[DFT (PBEsol)] tetragonal BeHg4S5 [I-4] (remark: doubtful: the gap is so narrow that the bands may be inverted): average electron effective mass = 0.04 m_0
[DFT-LDA] rhombohedral Pb5S2Se3 [R-3m] (remark: without LO-TO splitting): highest Γ-point phonon frequency = 228 cm-1